Calculated properties

V5Cr [Cmmm] by r²SCAN -> formation enthalpy 0.0 eV per atom
tetragonal MnFePd6 [P4/mmm, tetragonal], neutral Vac_Fe, Fe-rich conditions by r²SCAN -> ΔE_f 2.0 eV
orthorhombic RaErAuTe3 [Cmcm, orthorhombic] by HSE (remark: 4f levels left out) -> theoretical minimum direct energy gap 1.53 eV
Fe3Ir2 [C2/m], (001) surface by r²SCAN -> surface energy σ 2.7 J/m2
cubic Mg3HgS4 [P-43m, cubic], P_S by the study of a defect (r²SCAN, along one configuration coordinate) -> defect Huang-Rhys factor S 14.0, room-temperature spectral width of the acceptor emission 0.39 eV
rock salt BaO, Cu_i by a hydrogen-like model (on r²SCAN's band mass) (remark: a hydrogen-like estimate) -> depth of the donor charge transition level from the CBM 0.00 eV
tetragonal YC2 [I4/mmm, tetragonal], (110) slab by r²SCAN+rVV10 -> surface energy σ 1.0 J/m2
monoclinic Ba2HgI6 [P21/c, monoclinic] by r²SCAN+rVV10 -> total magnetic moment per atom 0.0 μB per atom